{"compound": "iPr-amd adsorbed on Cu(111)", "system": "iPr-amd: N,N'-diisopropylacetamidinate", "method": "r2SCAN+rVV10//rev-vdW-DF2", "remark": "the same calculation in rev-vdW-DF2 missed its lab check", "ΔE_form with CH4, NH3 and H2 gases as the energy reference [eV]": 6.56}
{"compound": "F on O's site in amorphous Ga-Zn oxide (Ga:Zn = 5:1)", "system": "at an O site originally bonded to Ga at 1.83 Å, Ga at 1.86 Å, Ga at 1.93 Å, Fermi level at the conduction band minimum, against ½F2 and ½O2", "method": "DD-PBE0", "remark": "a learned potential made the glass; not checked against measurements; one site in one model", "energy required to form the defect in charge state +1 [eV]": 1.19}
{"compound": "interstitial O in amorphous InGaZnO4 of low density (4.75 g/cm³)", "system": "at a site where it rests at charge 0 as a peroxide ion, with O bonded to Zn at 1.95 Å, In at 2.15 Å, and O bonded to Zn at 2.12 Å, In at 2.29 Å, In at 2.31 Å, Fermi level at the conduction band minimum, against ½O2", "method": "HISS", "remark": "a learned potential made the glass; not checked against measurements, and a related check on crystals missed; a single hole may be bound too weakly; one site in one model", "energy required to form the defect in charge state -1 [eV]": -0.25}
{"compound": "CH2CHCH(ads) on CoAl(110) with Al/Co termination", "method": "rev-vdW-DF2", "remark": "this method missed its lab check", "E_form using CH4 gas and H2 gas as references [eV]": 2.59}
{"compound": "fluorine substituting for oxygen in amorphous indium gallium oxide with In:Ga = 3:1", "system": "EF = EC, relative to ½F2 and ½O2, O site with In neighbors at 2.15, 2.16, 2.17 and 2.21 Å in the pristine host", "method": "HSE06", "remark": "a learned potential made the glass; not checked against measurements; one site in one model; in a larger cell the conduction band may take its electrons", "energy required to form the defect in charge state -1 [eV]": 0.87}
{"compound": "cyclo-C(CH2CH3)CCHCHCH adsorbed on Ru(10-15)", "method": "rev-vdW-DF2", "remark": "this method missed its lab check", "E_form using CH4 gas and H2 gas as references [eV]": 4.72}
{"compound": "AlBrCl(ads) on Al3Sc(111) with Al/Sc termination", "method": "rev-vdW-DF2", "remark": "this method missed its lab check", "ΔEf [Al(s), HBr(g), HCl(g), H2(g) reference] [eV]": -3.33}
{"compound": "Cp adsorbed on Ni/Si-terminated NiSi(010) (axes b < a < c)", "method": "r2SCAN+rVV10//rev-vdW-DF2", "remark": "the same calculation in rev-vdW-DF2 missed its lab check", "E_form using CH4 gas and H2 gas as references [eV]": 4.59}
{"compound": "atomic H adsorbed on Mo(110) precovered with 15.2 O per nm²", "system": "1.12 nm² cell", "method": "optB88-vdW//rev-vdW-DF2", "remark": "the same calculation in rev-vdW-DF2 missed its lab check on clean surfaces; the surface itself rearranges", "formation energy with H2(g) as the reference state [eV]": 0.20, "E_ads − E_ads(clean surface), positive if weaker [eV]": 0.87}
{"compound": "cyclo[CCCHCHCH] adsorbed on Si-terminated ZrSi2(021) (axes c < a < b)", "method": "r2SCAN+rVV10//rev-vdW-DF2", "remark": "the same calculation in rev-vdW-DF2 missed its lab check", "E_form using CH4 gas and H2 gas as references [eV]": 6.07}
{"compound": "adsorbed CHCHC on the Ni-terminated (100) surface of δ-Ni2Si (axis convention b < a < c)", "method": "rev-vdW-DF2", "remark": "this method missed its lab check", "E_form using CH4 gas and H2 gas as references [eV]": 3.65}
{"compound": "AlH(CH3)2I adsorbed on Al-terminated theta-CuAl2(001)", "method": "r2SCAN+rVV10//rev-vdW-DF2", "remark": "the same calculation in rev-vdW-DF2 missed its lab check", "ΔEf [Al(s), CH4(g), HI(g), H2(g) reference] [eV]": -1.44}
{"compound": "atomic Ir adsorbed on Ir(111) precovered with 5.8 O per nm²", "system": "1.03 nm² cell", "method": "r2SCAN+rVV10//rev-vdW-DF2", "remark": "the same calculation in rev-vdW-DF2 missed its lab check on clean surfaces", "formation energy, Ir(s) reference [eV]": 1.74, "E_ads − E_ads(clean surface), positive if weaker [eV]": -0.19}
{"compound": "interstitial oxygen in amorphous indium gallium zinc oxide (In:Ga:Zn = 1:1:2)", "system": "at a site where it rests at charge 0 as a peroxide ion, with O bonded to Ga at 2.13 Å, Zn at 2.16 Å, In at 2.22 Å, and O bonded to Ga at 1.91 Å, Zn at 2.10 Å, Zn at 2.11 Å, Fermi level at the conduction band minimum, against ½O2", "method": "DD-PBE0", "remark": "a learned potential made the glass; not checked against measurements, and a related check on crystals missed; one site in one model", "energy required to form the defect in charge state 0 [eV]": 1.21}
{"compound": "near-interface O vacancy in GeO2/Ge(001)", "system": "3.5 Å inside amorphous GeO2 from interface 2, site with 2 bonds to Ge, EF set at EV of Ge, exchange with O2 molecules", "method": "r²SCAN", "remark": "one site in one model; not checked against measurements", "formation energy of the +2 charge state [eV]": 5.54, "formation energy of the +1 charge state [eV]": 4.88, "formation energy of the 0 charge state [eV]": 3.82, "formation energy of the -1 charge state [eV]": 4.42, "formation energy of the -2 charge state [eV]": 5.27}
{"compound": "AlI4 adsorbed on the (110) facet of Al3Ta with Al as the terminating layer", "method": "RPBE//rev-vdW-DF2", "remark": "the same calculation in rev-vdW-DF2 missed its lab check; a bond is so stretched that an adsorbate may be little more than its pieces; some starts fell apart, so it may be short-lived", "formation energy (reference species: Al(s), HI(g), H2(g)) [eV]": -4.77}